Crystal  Space group  Case  Method  Remark  Result  experiment
SbSe  C2/m  sheet, 3 layers  r2SCAN+rVV10  -  electronic DOS in a window of about ±0.2 eV centered on the Fermi energy 0.051 states/eV per atom  -
Y-Ni-In compound YNiIn2  Cmcm  (0 0 1) face, 14.5 Å film  DFT-HSE06  -  electronic DOS in a window of about ±0.2 eV centered on the Fermi energy 0.561 states/eV per atom  -
Ca-Ni-In compound CaNi2In2  C2/m  (0 0 1) face, 9.7 Å film  DFT-PBEsol  -  E_vac − EF 4.0 eV  -
yttrium hafnium antimonide (YHfSb)  -  slab cut parallel to the (100) plane, about 8 Å thick (on the ordered crystal's own axes), with Sc for the outermost Y  DFT-HSE06  -  E_vac − EF 4.0 eV  -
Y5AsSb4  I4/mmm  -  DFT-PBEsol  -  electronic DOS in a window of about ±0.2 eV centered on the Fermi energy 0.146 states/eV per atom  -
niobium tungsten vanadium sulfide (NbWV2S8)  P3m1  neutral interstitial lithium, 36-atom cell, from the pure elements  rVV10  -  formation energy -2.2 eV  -
Sn3HgSbAs (0 1 0) surface  P2_1/m  8.2 Å film  DFT-PBEsol  -  calculated band-gap energy 0.0 eV  -
Sc-Co-Zn compound Sc3CoZn2  P4/mmm  (1 1 0) face, 9.0 Å film  DFT-PBEsol  -  net spin moment 0.0 Bohr magnetons per atom  -
scandium indium sulfide (Sc6InS4)  P2_1/m  neutral indium-on-sulfur antisite defect (site 2 of 2), 44-atom cell, from the pure elements  DFT-HSE06  doubtful: it includes the strain energy of another functional's geometry  formation energy 4.3 eV  -
indium gallium aluminum antimonide (InGa2AlSb4)  P-42m  neutral interstitial aluminum, 32-atom cell, from the pure elements  DFT-r2SCAN  -  formation energy 2.5 eV  -
Zr-Ga-Al compound ZrGa2Al  I-4m2  neutral gallium-on-aluminum antisite defect, 36-atom cell, from the pure elements  r2SCAN+SOC  -  formation energy 0.1 eV  -
FeMgRbCsH6  P3m1  -  DFT-r2SCAN  -  volume per atom 16 A^3/atom  -
Ag2TeI6  P-31m  2D form, 2 layers  MGGAC  -  conduction band minimum below the vacuum level 4.4 eV  -
palladium germanide (Pd3Ge)  Pnma  -  PET-OMat-S (machine-learned potential)  -  volume per atom 15 A^3/atom  -
Zr3Pd4As4  I-42m  -  DFT (LDA)  -  calculated band-gap energy 0.5 eV  -
Sc5GeS5  -  slab cut parallel to the (100) plane, about 11 Å thick (on the ordered crystal's own axes), with Y for the outermost Sc  DFT-HSE06  -  calculated band-gap energy 0.0 eV  -
indium gallium phosphide (InGa2P3)  P2  neutral missing phosphorus atom (next to 3 Ga and 1 In), 24-atom cell  DFT-r2SCAN  -  mean outward relaxation of the nearest neighbours around the defect -0.125 Å; largest atomic shift in the host crystal 0.824 Å  -
lanthanum iridium oxide (LaIrO4)  P2_1/c  (0 0 1) face, 3.7 Å film  BEEF-vdW  -  conduction band minimum below the vacuum level 4.2 eV  -
cadmium zinc selenide (Cd5ZnSe6)  P3m1  neutral missing selenium atom (site 5 of 6), 36-atom cell, from the pure elements  DFT-r2SCAN  -  formation energy 3.1 eV  -
LiNbO3-type TiMgO3  -  substitutional tin on the magnesium site, 1 in 8  BEEF-vdW  -  substitution energy E_sub 4.9 eV  -
Ag-Cu-Ni-Sn compound AgCuNiSn  P2_1/m  (0 1 0) face, 6.5 Å film  MACE-MPA-0 (machine-learned potential)  -  γ_surf 0.8 J/m²  -
magnesium gold antimonide (MgAuSb)  F-43m  (1 1 0) face, 6.8 Å film  SevenNet-l3i5 (machine-learned potential)  -  γ_surf 0.4 J/m²  -
Zr-Cu-Al compound Zr3Cu4Al2  C2/m  -  DFT-HSE06  -  calculated band-gap energy 0.0 eV  -
monoclinic WO3  P2_1/c  substitutional palladium on the tungsten site (site 1 of 2), 1 in 8  DD-r2SCANH  doubtful  calculated widest band gap in the vicinity of the Fermi level 1.161 eV; cell spin magnetic moment 2 μ_B  undoped WO3 (P21/c): band gap 2.7 eV (indirect)